With DFT-r2SCAN, we obtain for a dilute Sn solute in Al<sub>2</sub>CNb<sub>3</sub> in P4<sub>1</sub>32 (remark: it replaces Al; with a chemical potential of -0.69 eV for the replaced atom) a heat of solution from its element of 0.22 eV.
With DFT-r2SCAN, we obtain for Sc<sub>4</sub>Se<sub>3</sub>Si (100) in I4/mmm (terminated by Sc4Se3Si over Sc4Se3Si) a tensile surface stress averaged over directions of 1.6 N/m.
Calculations on NiSr<sub>2</sub> in C2/m with r2SCAN+rVV10 yield a volume of 35.1 Å³ per atom.
With r2SCAN+rVV10, we obtain for ordered AgInTe<sub>0.5</sub>Se<sub>1.5</sub> (110) in C2 (terminated by Ag over Se, from the bulk band edges) an ionization potential of 5.34 eV.
With DFT-HSE06, we obtain for Ca<sub>3</sub>GeO (121) in Pnma (terminated by 4 Ca over Ca, from the bulk band edges) (remark: The ionisation energy lies outside the usual range, so it may be wrong) an electron affinity of 1.09 eV.
Calculations on a tin-site vacancy in inverse spinel dizinc stannate in Imma with r2SCAN with HSE06 band edges (remark: further charges may be stable) yield a transition level above valence band (+1/0) of 0.70 eV, a transition level below conduction band (+1/0) of 2.11 eV, a transition level above valence band (0/-1) of 1.17 eV, a transition level below conduction band (0/-1) of 1.65 eV, a transition level above valence band (-1/-2) of 1.27 eV and a transition level below conduction band (-1/-2) of 1.54 eV.
With r2SCAN+rVV10, we obtain for the (100) surface of Sc4Te5Se in C2/m (ending in ScTe2 over Sc2TeSe) a surface energy of 0.40 J/m².
Calculations on CdCoCl4 in C2/m with r2SCAN+U+rVV10 yield a layer electron affinity of 4.61 eV, a layer thickness between outermost nuclei of 2.83 Å, a layer spacing in the crystal of 5.76 Å and a shortest contact between layers of 3.60 Å.